Calculated properties

RPBE//rev-vdW-DF2 predicts that an adlayer of CN on Si-terminated MnP-type RhSi(011) (axes b < a < c) (1.58 nm² cell) (remark: not checked against measurements; the surface itself rearranges; at best metastable in rev-vdW-DF2) has a mean formation energy per adsorbate (11.4 per nm², against CH4(g), NH3(g) and H2(g)) of 3.61 eV.

ωB97M-V/SMD//B3LYP-D4 with no outer waters gives the aqueous C10H17N2O8⁺ ion (singlet, protonated at amine N ×2 and carboxyl O ×3; ligand, in any protonation state: ethylenediaminetetraacetate) a HOMO energy of -10.214 eV, a LUMO energy (may be a diffuse state) of 0.750 eV, a continuum solvation energy of -438.7 kJ/mol and a dipole moment (about the center of mass) of 21.06 D.